{"compound": "amorphous phase of In-Ga-Zn-O with 3:2:1 cation stoichiometry", "system": "O atom (neighbours Ga at 1.84 Å (which has 4 O), In at 2.04 Å (6 O), In at 2.28 Å (6 O)), quenched sample no. 1, free of defects, convolved with a 1 eV broadening function, energies calibrated on the observed peak of ZnO", "method": "r2SCAN with a full core hole", "remark": "not checked against measurements; a learned potential made the glass", "O K-edge σ_abs at peak 1 of 2 [Mb]": 0.96, "X-ray absorption cross-section σ at the 2nd of 2 O K-edge peaks [Mb]": 0.87}
{"compound": "the reaction AlClI3* → AlClI2* + I* on Al-terminated NiAl(100)", "method": "optB88-vdW//rev-vdW-DF2", "remark": "the same calculation in rev-vdW-DF2 missed its lab check; an adsorbate has partly split", "activation barrier relative to the adsorbed reactant [eV]": 0.02}